First-principles data

Q: What does RPBE give for W substituting for Si at the Σ5 (310)[001] symmetric tilt grain boundary in fluorite CoSi2 (one impurity atom per 0.89 nm²) (remark: not checked against measurements; the solute relaxes over 1 Å off that site)?
A: The solute segregation energy to the energetically preferred site from a substitutional site in bulk CoSi2 (negative if bound) is -0.50 eV.

Task: estimate the DFT-r2SCAN result for an atom of ruthenium in place of silicon at the coincidence boundary between Si-terminated (111) CoSi2 and N-terminated (0001) TaN of the WC structure type (solute on the most compressed Si site, one per 0.86 nm², 7:12 cell match, 10.9° rotation, TaN strain -2.2% and -2.2%) (remark: not checked against measurements; an idealized interface, with no sites tried inside the TaN; a lower structure may exist; the clean interface may be only metastable).
Answer: E_seg relative to a substitutional site in bulk CoSi2 (negative if bound) 0.42 eV

Q: What does DFT-r2SCAN give for substitutional Mn on the Si site at the Si-terminated CoSi2(111)/Ru(0001) coincidence interface (solute coverage 1 atom per 0.86 nm², 7:13 coincidence cell, 5.2° rotation, Ru strained 2% and 2%) (remark: not checked against measurements; an idealized interface, with no sites tried inside the Ru)?
A: The solute segregation energy to the energetically preferred site from a substitutional site in bulk CoSi2 (negative if bound) is -0.30 eV.